Computed values

Calculations on P-site Te (4-fold site) in Y<sub>2</sub>Ir<sub>4</sub>CuP<sub>3</sub> (P-4m2, No. 115) (substituted fraction x = 1/12) with HSE06 (remark: doubtful: the average over energy may be far from the value at the Fermi level itself, and can even change the other way) yield a DOS near E<sub>F</sub> (about ±0.4 eV) of 0.237 states/eV per atom. With HISS, we obtain for Ca2RhIr3Sn4 (P-4m2) a DOS near E<sub>F</sub> (about ±0.4 eV) of 0.366 states/eV per atom. With HSE06, we obtain for Mn-site Ge in CuMn<sub>2</sub>S<sub>4</sub> (I4<sub>1</sub>/amd, No. 141) (substituted fraction x = 1/8) a DOS near E<sub>F</sub> (about ±0.4 eV) of 0.240 states/eV per atom, a spin polarization near E<sub>F</sub> of 99.28 %, a net magnetic moment of the simulation cell (spin only) of 25 μB and a largest single-site spin moment (m<sub>max</sub>) of 4.152 μB. Calculations on Sn-site Zn in cubic Nb<sub>3</sub>Sn (substituted fraction x = 1/8) with MS2 (remark: doubtful: the average over energy may be far from the value at the Fermi level itself, and can even change the other way) yield a DOS near E<sub>F</sub> (about ±0.4 eV) of 1.163 states/eV per atom. Calculations on a neutral missing Co atom (4-fold site) in Zr<sub>4</sub>Co<sub>7</sub>Ge<sub>6</sub> (Im-3m, No. 229) (34-atom supercell) with r2SCAN+rVV10 yield a DOS near E<sub>F</sub> (about ±0.4 eV) of 0.524 states/eV per atom. Calculations on La<sub>4</sub>SbSe<sub>2</sub>S (Imma, No. 74) with HSE06 yield a DOS near E<sub>F</sub> (about ±0.4 eV) of 0.398 states/eV per atom. With rMS-RPBEl, we obtain for a neutral H interstitial in Ba4Se2IBr (P2/m) (32-atom cell) a DOS near E<sub>F</sub> (about ±0.4 eV) of 0.425 states/eV per atom. With PBEsol, we obtain for MnFe<sub>9</sub>Pt<sub>2</sub> (P4/mmm, No. 123) (remark: doubtful) a DOS near E<sub>F</sub> (about ±0.4 eV) of 1.239 states/eV per atom, a spin polarization near E<sub>F</sub> of -10.94 % and a largest single-site spin moment (m<sub>max</sub>) of 2.576 μB. With r2SCAN+rVV10, we obtain for Ir-site Pd in La<sub>2</sub>Ir<sub>3</sub>Ga (R-3m, No. 166) (substituted fraction x = 1/12) a DOS near E<sub>F</sub> (about ±0.4 eV) of 0.506 states/eV per atom. Calculations on neutral As on the P site in Sc<sub>2</sub>PAs (P4/mmm, No. 123) (32-atom supercell) with r2SCAN+SOC yield a DOS near E<sub>F</sub> (about ±0.4 eV) of 0.108 states/eV per atom. With LDA, we obtain for Bi substituting for Se (next to 1 Sn and 2 Ta) in VSn2TaSe8 (P2/m) (1 in 16) a DOS near E<sub>F</sub> (about ±0.4 eV) of 0.455 states/eV per atom, a spin polarization near E<sub>F</sub> of 32.43 %, a net magnetic moment of the simulation cell (spin only) of 2.309 μB and a largest single-site spin moment (m<sub>max</sub>) of 1.277 μB. Calculations on Si-site Zn in La<sub>2</sub>Ni<sub>2</sub>GeSi (P4mm, No. 99) (substituted fraction x = 1/4) with r2SCAN yield a DOS near E<sub>F</sub> (about ±0.4 eV) of 0.707 states/eV per atom. With HSE06, we obtain for a neutral Ta vacancy (next to 1 Co, 4 Mo and 3 Ru) in Ta4Mo2RuCo (R-3m) (32-atom cell) a DOS near E<sub>F</sub> (about ±0.4 eV) of 0.449 states/eV per atom, a spin polarization near E<sub>F</sub> of 5.88 %, a net magnetic moment of the simulation cell (spin only) of 4.706 μB and a largest single-site spin moment (m<sub>max</sub>) of 1.837 μB. With HISS, we obtain for Ag-site Au in NbMo<sub>5</sub>PtAg (Pmm2, No. 25) (substituted fraction x = 1/4) a DOS near E<sub>F</sub> (about ±0.4 eV) of 0.674 states/eV per atom. Calculations on epsilon-Ni<sub>3</sub>N with HSE06 yield a DOS near E<sub>F</sub> (about ±0.4 eV) of 0.371 states/eV per atom. Calculations on a neutral missing Sr atom (12-fold site) in Ba<sub>5</sub>Sr<sub>5</sub>Mg<sub>2</sub> (C2/m, No. 12) (36-atom supercell) with r2SCAN yield a DOS near E<sub>F</sub> (about ±0.4 eV) of 1.342 states/eV per atom. With HSEsol, we obtain for TaW<sub>3</sub>N<sub>4</sub> (Pmm2, No. 25) a DOS near E<sub>F</sub> (about ±0.4 eV) of 0.351 states/eV per atom. With rev-vdW-DF2, we obtain for Ta-site Sn (6-fold site) in ZrTa<sub>4</sub>C<sub>3</sub> (P6<sub>3</sub>/mmc, No. 194) (12.5% Sn-doped) a DOS near E<sub>F</sub> (about ±0.4 eV) of 0.533 states/eV per atom. Calculations on Sn-site Sb (site 1 of 3) in Sr<sub>2</sub>MgGa<sub>3</sub>Sn<sub>4</sub> (C222, No. 21) (substituted fraction x = 1/12) with r2SCAN yield a DOS near E<sub>F</sub> (about ±0.4 eV) of 0.306 states/eV per atom. With r2SCAN+SOC, we obtain for vanadium-site Ta (site 1 of 2) in V<sub>3</sub>Ru (Cmcm, No. 63) (8.33% Ta-doped) a DOS near E<sub>F</sub> (about ±0.4 eV) of 0.662 states/eV per atom. With PBEsol, we obtain for Mn<sub>2</sub>CrCo<sub>6</sub>Ge<sub>3</sub> (C2/m, No. 12) a DOS near E<sub>F</sub> (about ±0.4 eV) of 0.593 states/eV per atom, a spin polarization near E<sub>F</sub> of 59.12 %, a largest single-site spin moment (m<sub>max</sub>) of 2.893 μB and a MnCo<sub>2</sub>Ge–CrCo<sub>2</sub>Ge mixing energy (P4/mmm endmembers as reference) of 4.187 meV/atom. With r2SCAN, we obtain for Pd-site Pt (6-fold site) in Pd<sub>16</sub>Se<sub>7</sub> (I-43m, No. 217) (substituted fraction x = 1/32) a DOS near E<sub>F</sub> (about ±0.4 eV) of 0.565 states/eV per atom. With AM05+U, we obtain for spinel Mg<sub>2</sub>VO<sub>4</sub> a DOS near E<sub>F</sub> (about ±0.4 eV) of 0.351 states/eV per atom, a spin polarization near E<sub>F</sub> of 100 % and a largest single-site spin moment (m<sub>max</sub>) of 1.118 μB. Calculations on NiAs-type ScTe (P63/mmc) with PBEsol yield a DOS near E<sub>F</sub> (about ±0.4 eV) of 0.774 states/eV per atom. Calculations on Ru-site Mo in Ba<sub>2</sub>MgRuO<sub>6</sub> (Fm-3m, No. 225) (substituted fraction x = 1/4) with HSE06 (remark: not the ground state) yield a DOS near E<sub>F</sub> (about ±0.4 eV) of 0.168 states/eV per atom, a spin polarization near E<sub>F</sub> of 99.69 %, a net magnetic moment of the simulation cell (spin only) of 6 μB and a largest single-site spin moment (m<sub>max</sub>) of 1.259 μB. Calculations on Co-site Cu in ZrCoZn<sub>4</sub> (Pmma, No. 51) (25% Cu-doped) with HSE06 yield a DOS near E<sub>F</sub> (about ±0.4 eV) of 0.345 states/eV per atom. With MS-PBEl, we obtain for CaPb<sub>3</sub>Cu<sub>4</sub>As<sub>4</sub>F<sub>4</sub> (I4mm, No. 107) a DOS near E<sub>F</sub> (about ±0.4 eV) of 0.344 states/eV per atom. Calculations on Zr-site Y in Hf<sub>3</sub>ZrS<sub>7</sub>Te (P3m1, No. 156) (substituted fraction x = 1/4) with r2SCAN+D3(BJ) yield a DOS near E<sub>F</sub> (about ±0.4 eV) of 0.107 states/eV per atom. With PBEsol, we obtain for Sc5CCl8 (C2/m) a DOS near E<sub>F</sub> (about ±0.4 eV) of 0.343 states/eV per atom. Calculations on Pt-site Au (site 3 of 5) in VPt<sub>12</sub>Pd<sub>3</sub> (P4/mmm, No. 123) (8.33% Au-doped) with r2SCAN+SOC yield a DOS near E<sub>F</sub> (about ±0.4 eV) of 1.193 states/eV per atom. With HSE06, we obtain for C54 TiSi2 (Fddd) a DOS near E<sub>F</sub> (about ±0.4 eV) of 0.275 states/eV per atom. With r2SCAN, we obtain for Mn<sub>6</sub>Co<sub>5</sub>Ga (Cmmm, No. 65) a DOS near E<sub>F</sub> (about ±0.4 eV) of 0.633 states/eV per atom, a spin polarization near E<sub>F</sub> of 22.74 % and a largest single-site spin moment (m<sub>max</sub>) of 3.369 μB.